crystal & system & functional & ⟨r(Ag–N_ring)⟩ [Å] & number of solute–outer water hydrogen bonds with the solute as donor & total number of HBs accepted from the outer solvating waters \\
\hline
aqueous species Ag(C3H3N2)2⁻ & linear, singlet, ligand bound by 2 ring N; ligand, in any protonation state: pyrazole & B3LYP-D4/C-PCM with 12 explicit outer waters & 2.082 & 0.00 & 6 \\